Computed values

1. orthorhombic ScAlN2(010) [wurtzite (10-10)]/Ruddlesden-Popper Ba2ZrS4(001): r²SCAN+rVV10 work of separation 1.65 J/m², shortest distance across 2.58 Å, interface dipole 0.36 eV
2. perovskite GdScO3(110)/antifluorite Li2O(111): r²SCAN+rVV10 work of separation 0.91 J/m², shortest distance across 1.77 Å, interface dipole 0.38 eV
3. orthorhombic V2MoO8(010)/InSe(0001) (P63/mmc) heterointerface: r²SCAN+rVV10 with HSE06 band edges valence offset (film less substrate) -1.85 eV, conduction offset (film less substrate) -1.02 eV
4. largely disordered IrZr on a HfO2 substrate, with 4.5 O/nm² at the interface: DFT-r2SCAN (remark: a learned potential made the glass) work function of the parted electrode 3.954 eV
5. hexagonal Tm(0001)/cubic LaSn3(111): r²SCAN+rVV10 work of separation 2.53 J/m², shortest distance across 3.11 Å, contact potential -0.06 eV
6. Y3Ge5/InP(001) contact: DFT-r2SCAN interface energy -0.28 J/m²
7. P6/mmm VB2(10-11) on I-42d CuGaS2(101): r²SCAN+rVV10 shortest distance across 1.82 Å, interface dipole -0.17 eV
8. PdTe2/phosphorene monolayer: r²SCAN+rVV10 with HSE06 band edges (remark: this method failed a lab check: a barrier's change between two contacts, against spectra) electron barrier 0.797 eV, hole barrier 0.72 eV
9. Co host with I solute at T = 750 K: DFT-r2SCAN free energy of segregation to grain boundaries -1.430 eV, segregation energy at the deepest site -1.499 eV, volume added per dissolved atom 10.242 Å³
10. cubic ZrRh3(100)/cubic BaZrO3(100): r²SCAN+rVV10 shortest distance across 2.20 Å, interface dipole 2.12 eV
11. NbS/SiGe(110) contact: r²SCAN with HSE06 band edges (remark: this method failed its lab check) electron barrier 0.50 eV, hole barrier 0.53 eV
12. trigonal Tm2O2S(0001)/tetragonal SnO2(100) heterointerface: r²SCAN+rVV10 with HSE06 band edges (remark: 4f levels left out) valence offset (film less substrate) 1.29 eV, conduction offset (film less substrate) 2.57 eV